According to B3LYP-D4/C-PCM with no outer waters, [Ce(C2HO4)(H2O)8]3+ in water (capped square antiprismatic, singlet, ligand bound by 1 carboxyl O, protonated at carboxyl O; ligand, in any protonation state: oxalate) has a bond length from Ce to the ligand's carboxyl O of 2.187 Å, a shortest bond length from Ce to water of 2.440 Å and a longest bond length from Ce to water of 2.526 Å.